Relaxed structures from a DFT study of the reaction CH2CHCH2* → CH2CHCH* + H* on Co/Si-terminated CoSi(100) precovered with 13.7 Si per nm²

They can include metastable forms and reference structures, such as a clean host or a free molecule. Learned potentials proposed many of the starting structures, and made any amorphous part.

A slab (Co48Si64), relaxed in rev-vdW-DF2 with the first 48 atoms held:
112
Lattice="12.4992 0 0 -3.1248 9.3744 0 0 0 27.5" pbc="T T F"
Co 0 2.219 6
Co 6.25 2.219 6
Co 3.125 5.344 6
Co 9.374 5.344 6
Co 0 8.469 6
Co 6.25 8.469 6
Si 0.983 0 6.055
Si 7.232 0 6.055
Si 4.107 3.125 6.055
Si 10.357 3.125 6.055
Si 0.983 6.25 6.055
Si 7.232 6.25 6.055
Si 4.687 0.58 6.874
Si 10.937 0.58 6.874
Co 2.468 1.562 6.929
Co 8.718 1.562 6.929
Si 1.562 3.704 6.874
Si 7.812 3.704 6.874
Co -0.657 4.687 6.929
Co 5.593 4.687 6.929
Si -1.562 6.829 6.874
Si 4.687 6.829 6.874
Co 2.468 7.812 6.929
Co 8.718 7.812 6.929
Co 4.687 2.468 8.21
Co 10.937 2.468 8.21
Co 1.562 5.593 8.21
Co 7.812 5.593 8.21
Co -1.562 8.718 8.21
Co 4.687 8.718 8.21
Si 0.58 1.562 8.264
Si 6.829 1.562 8.264
Si 3.704 4.687 8.264
Si 9.954 4.687 8.264
Si 0.58 7.812 8.264
Si 6.829 7.812 8.264
Co 5.344 0 9.138
Co 11.594 0 9.138
Si 3.125 0.983 9.084
Si 9.374 0.983 9.084
Co 2.219 3.125 9.138
Co 8.469 3.125 9.138
Si 0 4.107 9.084
Si 6.25 4.107 9.084
Co -0.906 6.25 9.138
Co 5.344 6.25 9.138
Si 3.125 7.232 9.084
Si 9.374 7.232 9.084
Co 0.016 2.217 10.411
Co 6.272 2.224 10.409
Co 3.118 5.331 10.434
Co 9.364 5.332 10.427
Co -0.007 8.462 10.43
Co 6.241 8.455 10.431
Si 0.987 0.012 10.508
Si 7.236 0.018 10.508
Si 4.122 3.117 10.467
Si 10.371 3.114 10.461
Si 0.979 6.246 10.487
Si 7.229 6.241 10.487
Si 4.689 0.588 11.265
Si 10.937 0.583 11.264
Si 1.544 3.692 11.31
Si 7.806 3.69 11.306
Co -0.635 4.689 11.319
Co 5.613 4.7 11.348
Si -1.576 6.843 11.295
Si 4.671 6.849 11.301
Co 2.476 7.808 11.308
Co 8.731 7.796 11.312
Co 2.45 1.583 11.376
Co 8.701 1.581 11.374
Co 4.741 2.453 12.592
Co 10.982 2.47 12.586
Si 3.739 4.579 12.629
Si 10 4.591 12.622
Co 1.546 5.521 12.658
Co 7.81 5.512 12.666
Si 6.842 7.746 12.74
Co -1.532 8.755 12.714
Co 4.72 8.756 12.721
Si 0.596 1.602 12.841
Si 0.584 7.767 12.758
Si 6.875 1.602 12.893
Si 3.072 7.229 13.449
Co 2.212 9.301 13.436
Co 8.465 9.296 13.428
Si 3.229 0.936 13.474
Si 9.489 0.929 13.47
Co -0.962 6.245 13.505
Co 5.258 6.277 13.545
Si 9.336 7.228 13.471
Si -0.04 4.065 13.611
Si 6.237 4.079 13.567
Co 2.224 3.119 13.715
Co 8.548 3.108 13.72
Si 2.776 5.232 14.758
Si 9.04 5.229 14.783
Si 5.436 7.928 15.124
Si 0.484 0.018 15.212
Si 6.698 0.047 15.24
Si -0.844 7.764 15.26
Si 1.116 9.236 15.524
Si 7.401 9.322 15.545
Si 1.048 2.343 15.63
Si 9.86 2.301 15.61
Si 3.376 2.144 15.677
Si 7.515 2.243 15.725
Si 5.441 3.414 15.732
Si -1.238 5.434 15.668
Si 4.818 5.685 15.877
Si -0.799 3.375 16.801
